{"compound": "system of one He atom and an unsupported 1H-WSe2 monolayer with one vacant Se site in its upper face", "system": "in its physisorption potential well on the upper side", "method": "r2SCAN+rVV10", "calculated Γ-point energy gap E_g in a supercell with 80 sheet atoms [eV]": 1.34}
{"compound": "one F atom on free-standing monolayer 1H-WSe2 with two Se vacancies, one in each face and as close as they can be", "system": "as landed", "method": "r2SCAN+rVV10", "calculated Γ-point energy gap E_g in a supercell with 79 sheet atoms [eV]": 0.52}
{"compound": "one H2S molecule on free-standing monolayer h-BN with a ten-atom hole (two fused rings) whose 8 rim atoms each carry one H", "system": "the relaxed defect's two sides differ, and one is called the upper, in its physisorption well on the upper side", "method": "r2SCAN+rVV10", "calculated Γ-point energy gap E_g in a supercell with 94 sheet atoms [eV]": 4.85}
{"compound": "system of one Ne atom and an unsupported 1H-MoSe2 monolayer with one vacant Se site in its upper face", "system": "in-pore energy minimum", "method": "r2SCAN+rVV10", "remark": "new bonds form within the sheet", "calculated Γ-point energy gap E_g in a supercell with 80 sheet atoms [eV]": 0.58}